At the DFT-r2SCAN level, intermetallic Ba5NiAg (space group No. 15) shows an enthalpy of formation of -0.01 eV atom⁻¹.

According to r2SCAN+rVV10, In2SnSbTe4 (space group P2/m) has an enthalpy of formation of -0.26 eV atom⁻¹.

At the r2SCAN+rVV10 level, PtTeIBr (space group No. 11) shows an enthalpy of formation of -0.35 eV atom⁻¹.

At the r2SCAN+rVV10 level, Ca2SbSe (space group No. 12) shows an enthalpy of formation of -1.60 eV atom⁻¹.

At the DFT-r2SCAN level, the rhodium zinc boride Rh12ZnB6 (space group No. 204) shows an enthalpy of formation of -0.32 eV atom⁻¹.

At the DFT-r2SCAN level, intermetallic Sc2CoRu (space group No. 123) shows an enthalpy of formation of -0.44 eV atom⁻¹.

At the DFT-r2SCAN level, intermetallic HfIrPtCu (space group No. 47) shows an enthalpy of formation of -0.80 eV atom⁻¹.

According to DFT-r2SCAN, Sr2Rh4Sb3 (space group Cmce) has an enthalpy of formation of -0.67 eV atom⁻¹.

According to DFT-r2SCAN, intermetallic Eu2IrGa3 (space group No. 194) has an enthalpy of formation of -0.69 eV atom⁻¹.

According to r2SCAN+U, the radium nickel oxide RaNiO2 (space group No. 63) has an enthalpy of formation of -1.92 eV atom⁻¹.

At the r2SCAN+rVV10 level, the calcium magnesium bromide CaMgBr4 (space group No. 10) shows an enthalpy of formation of -1.99 eV atom⁻¹.

At the DFT-r2SCAN level, the lanthanum titanium selenide LaTiSe3 (space group No. 62) shows an enthalpy of formation of -1.84 eV atom⁻¹.